DFT results

formula, system, method, remark, lanthanum-139 principal hyperfine constant closest to zero [MHz], intermediate-magnitude principal value of the HFC tensor A(¹³⁹La) [MHz], largest-magnitude principal value of the ¹³⁹La hyperfine tensor [MHz]
A-La2O3, "complex formed by H in an interstitial position and H in an interstitial position (H_i–H_i), charge -1, spin 1/2, about C2 symmetry, nucleus: La with 7 O at 2.35 to 2.74 Å, 4.8 Å from the atom with the most spin, mean of 2 alike", HSE06, this charge is never the stable one; the isotropic part lacks core polarization, 18.2, 18.2, 28.6